DFT results

Calculations on the complex formed by a fluorine dopant on an oxygen site and a hafnium dopant on an yttrium site in cubic yttrium oxide (spin-1 defect with charge -2, at the yttrium site surrounded by 6 oxygen atoms at an average of 2.28 Å, symmetry close to C1) with HSE yield a total spin-up minus spin-down population of the F atoms of 0.02 electrons, a total spin-up minus spin-down population of the Hf atoms of 0.14 electrons, a total spin-up minus spin-down population of the O atoms of 0.72 electrons and a total spin-up minus spin-down population of the Y atoms of 1.12 electrons.
Calculations on Mo on In's site next to interstitial F in bixbyite In2O3 in Ia-3 (charge 0, spin 1, on the In site with 6 O at a mean 2.19 Å, about C1 symmetry) with r2SCAN on HSE06 geometries yield a total spin-up minus spin-down population of the F atoms of 0.03 electrons, a total spin-up minus spin-down population of the In atoms of 0.07 electrons, a total spin-up minus spin-down population of the Mo atoms of 1.61 electrons and a total spin-up minus spin-down population of the O atoms of 0.29 electrons.